Crystal; Space group; Case; Method; Remark; Result
barium strontium tin oxide Ba2SrSn3O9; #123; (001) biaxial strain, ε∥ = +3%, ε⊥ = 0; PBEsol; doubtful; total energy per atom referenced to zero strain 25.15 meV per atom
ordered Hf0.5Ti0.5Si; #11; +1.6% (001) biaxial strain; CHGNet 0.3.0 (machine-learned potential); -; "total energy per atom referenced to zero strain 3.322 meV per atom; mean in-plane stress σ∥ (positive = tensile) 1.828 GPa"
ordered Sn0.3Ge0.4Si0.3; #8; -2% (001) biaxial strain; MACE-MPA-0 (machine-learned potential); -; "total energy per atom referenced to zero strain 5.578 meV per atom; mean in-plane stress σ∥ (positive = tensile) -1.776 GPa"
CdZnSeTe; #156; -0.8% [11-20] uniaxial strain; PBEsol; -; "total energy per atom referenced to zero strain 0.357 meV per atom; uniaxial stress σ (positive in tension) -0.434 GPa"
cadmium zinc tin oxide CdZnSn2O6; #146; sheared by +1.5% between the [11-20] and [0001] axes; PBE; -; "total energy per atom referenced to zero strain 0.148 meV per atom; shearing stress (τ) 0.294 GPa"
indium nitride InN; -; -2.25% (0001) biaxial strain; PET-OMat-S+D3(BJ) (machine-learned potential); -; "total energy per atom referenced to zero strain 12.35 meV per atom; mean in-plane stress σ∥ (positive = tensile) -5.751 GPa"
stannite Cu2MnSnS4; #121; +1.5% axial strain along [100] at fixed cross-section; MACE-MPA-0 (machine-learned potential); -; "total energy per atom referenced to zero strain 1.128 meV per atom; uniaxial stress σ (positive in tension) 1.163 GPa"
ordered Sn0.75Ge0.25O2; #71; -1.5% [010] uniaxial strain; rigid-ion Morse (force field); -; "total energy per atom referenced to zero strain 2.959 meV per atom; uniaxial stress σ (positive in tension) -5.666 GPa"
potassium lanthanum niobium oxide KLaNb2O6; #123; sheared by +3.6% between the [001] and [100] axes; PET-MAD-S 1.6 (machine-learned potential); -; "total energy per atom referenced to zero strain 3.638 meV per atom; shearing stress (τ) 2.409 GPa"
Ag; -; -3% [110] uniaxial strain; EAM (force field); -; "total energy per atom referenced to zero strain 5.887 meV per atom; uniaxial stress σ (positive in tension) -3.938 GPa"
In2GaTe2Se; P3m1; -4.5% biaxial strain in the (0001) plane, other dimensions held; PBEsol; doubtful; total energy per atom referenced to zero strain 42.27 meV per atom
CuZr; Pm-3m; +0.8% uniaxial strain along [110]; MACE-MPA-0 (machine-learned potential); -; "total energy per atom referenced to zero strain 0.284 meV per atom; uniaxial stress σ (positive in tension) 0.652 GPa"
V-Ru-Fe compound V2RuFe; #123; -1.6% (100) biaxial strain; CHGNet 0.3.0 (machine-learned potential); -; "total energy per atom referenced to zero strain 2.211 meV per atom; mean in-plane stress σ∥ (positive = tensile) -1.821 GPa"
scandium indium gallium nitride ScIn2GaN4; #65; -1.2% (001) biaxial strain; CHGNet 0.3.0+D3(BJ) (machine-learned potential); -; "total energy per atom referenced to zero strain 2.341 meV per atom; mean in-plane stress σ∥ (positive = tensile) -2.935 GPa"
titanium nitride TiN; -; +1% (001) biaxial strain; PET-MAD-S 1.6 (machine-learned potential); -; "total energy per atom referenced to zero strain 3.496 meV per atom; mean in-plane stress σ∥ (positive = tensile) 5.731 GPa"
bismuth oxide Bi2O3; #43; +2% (010) biaxial strain; PBEsol; -; "total energy per atom referenced to zero strain 3.624 meV per atom; mean in-plane stress σ∥ (positive = tensile) 1.859 GPa"
CoNiAl2; Pm; +1.6% biaxial strain in the (001) plane, other dimensions held; PET-OMat-S (machine-learned potential); -; "total energy per atom referenced to zero strain 6.475 meV per atom; mean in-plane stress σ∥ (positive = tensile) 4.985 GPa"
strontium zinc nitride Sr2ZnN2; #139; -2% (100) biaxial strain; PBEsol; -; "total energy per atom referenced to zero strain 8.334 meV per atom; mean in-plane stress σ∥ (positive = tensile) -3.586 GPa"
ordered Hf0.5Ti0.5Ge; #51; -3.6% [001] uniaxial strain; PET-MAD-S 1.6 (machine-learned potential); -; "total energy per atom referenced to zero strain 7.673 meV per atom; uniaxial stress σ (positive in tension) -3.818 GPa"
Na2ZnSiO4; Pc; +2.4% biaxial strain in the (001) plane, other dimensions held; PBE; -; "total energy per atom referenced to zero strain 6.530 meV per atom; mean in-plane stress σ∥ (positive = tensile) 3.478 GPa"
MnCoTe2; Pmma; -2% biaxial strain in the (001) plane; SevenNet-l3i5 (machine-learned potential); -; "total energy per atom referenced to zero strain 9.127 meV per atom; mean in-plane stress σ∥ (positive = tensile) -4.202 GPa"
scandium indium aluminum nitride ScIn2AlN4; #99; +2.4% axial strain along [110] at fixed cross-section; PET-OMAD-S (machine-learned potential); -; "total energy per atom referenced to zero strain 6.016 meV per atom; uniaxial stress σ (positive in tension) 6.721 GPa"
molybdenum sulfide MoS2; -; free-standing 2D crystal, uniaxially strained in-plane by -1.6%, normal to a shortest lattice vector; PBEsol; -; "total energy per atom referenced to zero strain 3.243 meV per atom; uniaxial stress (tension positive) -2.248 N/m"
Ba2TiSnO6; P4/mmm; +2.4% biaxial strain in the (001) plane, other dimensions held; optB88-vdW; -; "total energy per atom referenced to zero strain 16.40 meV per atom; mean in-plane stress σ∥ (positive = tensile) 7.869 GPa"
Y2Ni3PCl; #160; +1% [0001] uniaxial strain; MACE-MPA-0 (machine-learned potential); doubtful: it relaxed to a cell whose proportions differ from the given one's by over 8%; "total energy per atom referenced to zero strain 0.163 meV per atom; uniaxial stress σ (positive in tension) 0.266 GPa"
Cd2ZnSSe2; #8; -2% (100) biaxial strain; PBEsol; -; "total energy per atom referenced to zero strain 4.892 meV per atom; mean in-plane stress σ∥ (positive = tensile) -1.516 GPa"
C; -; free-standing 2D crystal, uniaxially strained in-plane by -1%, normal to a shortest lattice vector; PBE; -; "total energy per atom referenced to zero strain 2.911 meV per atom; uniaxial stress (tension positive) -3.490 N/m"
ordered PbTe0.5S0.5; #166; +1.5% (0001) biaxial strain; PBE; -; "total energy per atom referenced to zero strain 2.844 meV per atom; mean in-plane stress σ∥ (positive = tensile) 0.976 GPa"
Pb5Sn5S6Te4; Cm; -1.2% biaxial strain in the (100) plane; PBE; -; "total energy per atom referenced to zero strain 2.395 meV per atom; mean in-plane stress σ∥ (positive = tensile) -1.062 GPa"
mercury gallium sulfide HgGa2S4; #40; +1.2% (001) biaxial strain; PBEsol; -; "total energy per atom referenced to zero strain 0.734 meV per atom; mean in-plane stress σ∥ (positive = tensile) 0.500 GPa"
PbGeCTe; -; sheet, +2% biaxial strain in its plane; SevenNet-0 (machine-learned potential); -; "total energy per atom referenced to zero strain 9.240 meV per atom; mean in-plane stress (σxx + σyy)/2 (negative in compression) 2.927 N/m"
In3GaSbAs3; #6; -2.25% (001) biaxial strain; PET-OMat-S (machine-learned potential); -; "total energy per atom referenced to zero strain 8.614 meV per atom; mean in-plane stress σ∥ (positive = tensile) -2.048 GPa"